{"formula": "tetragonal La2Ru3RhGe4", "sg": "No. 115", "case": "neutral La monovacancy (V_La), 30-atom cell, from the pure elements", "xc": "HSE", "remark": "doubtful: it includes the strain energy of another functional's geometry", "defect formation enthalpy ΔH_f [eV]": 5.2}
{"formula": "hexagonal Na2AuSn3", "sg": "No. 194", "case": "neutral Na monovacancy (V_Na) (16-fold site), 24-atom cell, from the pure elements", "xc": "mBEEF", "remark": "doubtful: it includes the strain energy of another functional's geometry", "defect formation enthalpy ΔH_f [eV]": 1.2}
{"formula": "trigonal Ta4WC2N3", "sg": "No. 156", "case": "neutral C interstitial (C_i), 40-atom cell, from the pure elements", "xc": "HSE", "remark": "doubtful: it includes the strain energy of another functional's geometry", "defect formation enthalpy ΔH_f [eV]": 5.4}
{"formula": "orthorhombic Na4Ag2SbBi", "sg": "No. 38", "case": "neutral Ag monovacancy (V_Ag), 32-atom cell, from the pure elements", "xc": "DFT-LDA", "remark": "doubtful: it includes the strain energy of another functional's geometry", "defect formation enthalpy ΔH_f [eV]": 0.9}
{"formula": "Zn2SnSe4", "sg": "P-42m", "case": "neutral Zn-on-Sn antisite, 28-atom cell, from the pure elements", "xc": "PET-OMAD-S (machine-learned potential)", "defect formation enthalpy ΔH_f [eV]": 1.2}
{"formula": "monoclinic SnSi3C2Ge2", "sg": "No. 5", "case": "neutral Ge monovacancy (V_Ge), 32-atom cell, from the pure elements", "xc": "r²SCAN", "defect formation enthalpy ΔH_f [eV]": 2.3}
{"formula": "orthorhombic In2Ga3N5", "sg": "No. 44", "case": "neutral Ga-on-In antisite defect (Ga_In), 30-atom cell, from the pure elements", "xc": "HSE", "defect formation enthalpy ΔH_f [eV]": -1.2}
{"formula": "orthorhombic TaRuPtPd", "sg": "No. 47", "case": "neutral Pd monovacancy (V_Pd), 32-atom cell, from the pure elements", "xc": "r²SCAN", "defect formation enthalpy ΔH_f [eV]": 2.3}
{"formula": "Si2Te", "case": "neutral Si monovacancy (V_Si) (next to 2 Si and 2 Te) in a sheet, 24-atom cell, Si-rich", "xc": "PET-OMAD-S (machine-learned potential)", "remark": "doubtful", "defect formation enthalpy ΔH_f [eV]": 1.0}
{"formula": "trigonal K3NaP2O6F2", "sg": "No. 164", "case": "neutral K monovacancy (V_K) (6-fold site), 28-atom cell, from the pure elements", "xc": "vdW-DF-cx", "remark": "doubtful: it includes the strain energy of another functional's geometry", "defect formation enthalpy ΔH_f [eV]": 5.7}
{"formula": "monoclinic Mg3Cd2Zn3O8", "sg": "No. 8", "case": "neutral Zn monovacancy (V_Zn) (site 3 of 3), 32-atom cell, from the pure elements", "xc": "PET-OMat-S (machine-learned potential)", "defect formation enthalpy ΔH_f [eV]": 5.7}
{"formula": "trigonal MoSeTe", "sg": "No. 164", "case": "neutral Se monovacancy (V_Se) (site 2 of 2), 36-atom cell, from the pure elements", "xc": "rVV10", "defect formation enthalpy ΔH_f [eV]": 3.1}
{"formula": "orthorhombic Nb5B2As", "sg": "No. 69", "case": "neutral Nb monovacancy (V_Nb) (14-fold site), 32-atom cell, from the pure elements", "xc": "GGA-PBEsol", "defect formation enthalpy ΔH_f [eV]": 3.2}
{"formula": "Ca3YHf2As6", "sg": "C2/m", "case": "neutral As vacancy (site 2 of 2), 36-atom cell, from the pure elements", "xc": "GGA-PBEsol", "defect formation enthalpy ΔH_f [eV]": 1.9}
{"formula": "hexagonal Ti6RuAlC4", "sg": "No. 187", "case": "neutral Ru-on-Ti antisite defect (Ru_Ti) (site 1 of 3), 48-atom cell, from the pure elements", "xc": "r²SCAN", "defect formation enthalpy ΔH_f [eV]": 1.3}
{"formula": "trigonal Y3PtGa3Sn2", "sg": "No. 157", "case": "neutral Sn monovacancy (V_Sn), 27-atom cell, from the pure elements", "xc": "r²SCAN", "defect formation enthalpy ΔH_f [eV]": 1.2}